First-principles data

PET-MAD-S 1.6+D3(BJ) (machine-learned potential) run on monoclinic GeO4Sr2 (space group #11) finished: energy relative to the P21/c phase = 70.76 meV per atom